Q: What does r2SCAN meta-GGA give for Ba4SrGa5Sn (#187)?
A: The field gradient Vzz (Sr) is -0.85 ×10²¹ V/m², the field gradient's asymmetry (Sr) is 0.00, the quadrupole coupling size (Sr) is 6.26 MHz, the highest NQR line (Sr) is 1.04 MHz, the field gradient Vzz (Sn) is -1.24 ×10²¹ V/m² and the field gradient's asymmetry (Sn) is 0.00.